Within HSE06 at r2SCAN's lattice, S on N's site next to Zn on Ga's site in wurtzite GaN (space group P63mc) (charge 0, Cs symmetry) is found to have a mean S–Ga distance (defect S to 3 Ga neighbours) of 2.234 angstrom.
Within PBEsol at r2SCAN's lattice, the vacancy-S pair (V_Ga–S_As) in zinc blende GaAs (trigonal C_3v center, charge q = -2) is found to have an average distance between the defect S and its 3 neighbouring Ga atoms in a supercell of 64 lattice sites sampled at a single k-point of 2.381 angstrom.